Computed values

YTiInAl (space group P4mm, no. 99) | DFT-r2SCAN (remark: not the ground state) | crystallographic density D$_x$ 5.405 g cm⁻³ | nearest-neighbor distance averaged over all atoms 2.916 Å | cell parameter a 3.538 Å | c-axis lattice parameter 6.838 Å | mean distance d$_{avg}$ of the 8 nearest atoms from the Ti site 2.887 Å